Calculated properties

Q: What does r2SCAN with HSE06 band edges give for a Ti_Si center in tetragonal Ba2TiSi2O8 (space group P4bm, No. 100) (in the growth that favours it most) (remark: further charges may be stable)?
A: The formation energy with Fermi level at valence band top (charge +2) is -0.46 eV, the formation energy with Fermi level at valence band top (charge +1) is -0.13 eV, the formation energy with Fermi level at valence band top (charge 0) is 0.86 eV, the formation energy with Fermi level at valence band top (charge -1) is 6.00 eV and the formation energy with Fermi level at valence band top (charge -2) is 11.87 eV.

Task: estimate the r2SCAN+rVV10 with HSE06 band edges result for a P_Si center in monoclinic Cu2HgSiTe2Se2 (space group C2, No. 5) (in the growth that favours it most).
Answer: formation energy with Fermi level at valence band top (charge +1) 0.96 eV, formation energy with Fermi level at valence band top (charge 0) 1.68 eV and formation energy with Fermi level at valence band top (charge -1) 2.53 eV

Q: What does r2SCAN with HSE06 band edges give for a Ge_B center in orthorhombic SrB2O4 (space group Pbcn, No. 60) (in the growth that favours it most) (remark: further charges may be stable)?
A: The formation energy with Fermi level at valence band top (charge +1) is -1.14 eV, the formation energy with Fermi level at valence band top (charge 0) is 2.09 eV and the formation energy with Fermi level at valence band top (charge -1) is 5.28 eV.

Q: What does r2SCAN with HSE06 band edges give for an As_i center in tetragonal MgCuAs (space group P4/nmm, No. 129) (in the growth that favours it most) (remark: further charges may be stable)?
A: The formation energy with Fermi level at valence band top (charge 0) is 3.23 eV and the formation energy with Fermi level at valence band top (charge -1) is 3.23 eV.

Task: estimate the r2SCAN with HSE06 band edges result for a N_S center in monoclinic CaLaGa3S7 (space group P2_1, No. 4) (site 2a at 0.3 0.62 0.73, in the growth that favours it most) (remark: further charges may be stable).
Answer: formation energy with Fermi level at valence band top (charge +1) 2.12 eV, formation energy with Fermi level at valence band top (charge 0) 2.08 eV and formation energy with Fermi level at valence band top (charge -1) 2.68 eV

Q: What does r2SCAN with HSE06 band edges give for an O_N center in monoclinic LiBa2ReN4 (space group P2_1/m, No. 11) (site 2e at 0.37 0.25 0.03, in the growth that favours it most) (remark: further charges may be stable)?
A: The formation energy with Fermi level at valence band top (charge +1) is -1.44 eV and the formation energy with Fermi level at valence band top (charge -1) is 4.31 eV.

Q: What does r2SCAN+rVV10 with HSE06 band edges give for a Vac_Zn center in rhombohedral ordered ZnTe0.25Se0.75 (space group R3m, No. 160) (site 3a at 0 0 0, in the growth that favours it most) (remark: further charges may be stable)?
A: The formation energy with Fermi level at valence band top (charge -1) is 1.45 eV and the formation energy with Fermi level at valence band top (charge -2) is 2.16 eV.

Q: What does r2SCAN with HSE06 band edges give for a H_i center in monoclinic NaSi (space group C2/c, No. 15) (in the growth that favours it most) (remark: further charges may be stable)?
A: The formation energy with Fermi level at valence band top (charge +1) is 0.29 eV, the formation energy with Fermi level at valence band top (charge 0) is 1.36 eV and the formation energy with Fermi level at valence band top (charge -1) is 2.36 eV.

Task: estimate the r2SCAN with HSE06 band edges result for a Co_Sn center in cubic Mg6SnO8 (space group Fm-3m, No. 225) (in the growth that favours it most) (remark: The perfect crystal gains by a distortion that a defect or a carrier set off in another calculation, so it is probably unstable at 0 K, and these numbers are for the undistorted form; Its formation energy is below zero at every Fermi level, so either the crystal takes up this defect in bulk, or a competing phase that would limit it isn't listed).
Answer: formation energy with Fermi level at valence band top (charge +1) -1.53 eV, formation energy with Fermi level at valence band top (charge 0) -0.57 eV, formation energy with Fermi level at valence band top (charge -1) 2.00 eV and formation energy with Fermi level at valence band top (charge -2) 7.26 eV

Q: What does r2SCAN with HSE06 band edges give for a Vac_La center in monoclinic La3ONS2 (space group C2/m, No. 12) (site 4i at 0.2 0 0.67, in the growth that favours it most)?
A: The formation energy with Fermi level at valence band top (charge +3) is 2.98 eV, the formation energy with Fermi level at valence band top (charge +2) is 3.56 eV, the formation energy with Fermi level at valence band top (charge +1) is 4.45 eV, the formation energy with Fermi level at valence band top (charge 0) is 5.57 eV, the formation energy with Fermi level at valence band top (charge -2) is 8.49 eV and the formation energy with Fermi level at valence band top (charge -3) is 9.88 eV.

Q: What does r2SCAN with HSE06 band edges give for a S_Te center in monoclinic Cu2Al2TeS3 (space group C2, No. 5) (in the growth that favours it most) (remark: Its formation energy is below zero at every Fermi level, so either the crystal takes up this defect in bulk, or a competing phase that would limit it isn't listed)?
A: The formation energy with Fermi level at valence band top (charge 0) is -0.15 eV, the formation energy with Fermi level at valence band top (charge -1) is 2.60 eV and the formation energy with Fermi level at valence band top (charge -2) is 4.83 eV.

Task: estimate the r2SCAN with HSE06 band edges result for a Ho_Y center in rhombohedral Sr6YAl(BO3)6 (space group R-3, No. 148) (in the growth that favours it most) (remark: further charges may be stable; Its formation energy is below zero at every Fermi level, so either the crystal takes up this defect in bulk, or a competing phase that would limit it isn't listed).
Answer: formation energy with Fermi level at valence band top (charge 0) -0.55 eV

Q: What does r2SCAN with HSE06 band edges give for a Na_Ag center in thenardite-type Ag2SO4 (in the growth that favours it most)?
A: The formation energy with Fermi level at valence band top (charge 0) is 0.17 eV.

Q: What does r2SCAN with HSE06 band edges give for a Vac_N center in orthorhombic ordered Ga0.25Al0.75N (space group Pmn2_1, No. 31) (site 4b at 0.24 0.66 0.38, in the growth that favours it most)?
A: The formation energy with Fermi level at valence band top (charge +3) is -1.13 eV, the formation energy with Fermi level at valence band top (charge +2) is -0.40 eV, the formation energy with Fermi level at valence band top (charge +1) is 0.48 eV, the formation energy with Fermi level at valence band top (charge 0) is 4.38 eV, the formation energy with Fermi level at valence band top (charge -1) is 8.84 eV and the formation energy with Fermi level at valence band top (charge -2) is 13.93 eV.

Task: estimate the r2SCAN with HSE06 band edges result for a H_i center in tetragonal LaAuO (space group P4/nmm, No. 129) (in the growth that favours it most) (remark: The perfect crystal gains by a distortion that a defect or a carrier set off in another calculation, so it is probably unstable at 0 K, and these numbers are for the undistorted form).
Answer: formation energy with Fermi level at valence band top (charge +1) 0.55 eV, formation energy with Fermi level at valence band top (charge 0) 0.92 eV and formation energy with Fermi level at valence band top (charge -1) 1.70 eV

Task: estimate the r2SCAN+rVV10 with HSE06 band edges result for Sn on In's site in Ag2InAlSe4 (space group I-4) (in the growth that favours it most).
Answer: formation energy with Fermi level at valence band top (charge +1) -0.41 eV, formation energy with Fermi level at valence band top (charge 0) 0.88 eV and formation energy with Fermi level at valence band top (charge -1) 2.38 eV